compound; system; method; remark; bond length Hf-N [Å]; bond length Hf-C (to the surface) [Å]; height above the adsorbate-free surface's top heavy atom [Å]
diamond(111), with one H on each top C atom; "Hf atom (in C6H18HfN3; bonded to 3 N, and to C of the surface) of the adsorbed product of the step C-H* + Hf(NMe2)4 → C-Hf(NMe2)3* + HNMe2, coverage 1.14 per nm²"; r2SCAN+rVV10; the product may have lower forms; 2.03; 2.47; 2.6